## delafossite copper aluminum oxide (space group R-3m)
SCAN+rVV10 results
remark: doubtful: it includes the strain energy of another functional's geometry
heat of formation: -2.40 eV atom⁻¹

## Os4Al (space group I4/m)
optB86b-vdW results
electronic density of states near the Fermi level (within about 0.4 eV): 0.960 states/eV per atom